{"formula": "Rh2Ir5Pt", "sg": "C222", "xc": "DFT-LDA", "remark": "doubtful: it includes the strain energy of another functional's geometry", "ΔH_mix relative to RhPt3 (I4/mmm) and RhIr3 (I4/mmm) [meV/atom]": 13.22}
{"formula": "Rh2Ir3Pt3", "sg": "C222", "xc": "DFT-LDA", "remark": "doubtful: it includes the strain energy of another functional's geometry", "ΔH_mix relative to RhPt3 (I4/mmm) and RhIr3 (I4/mmm) [meV/atom]": 30.48}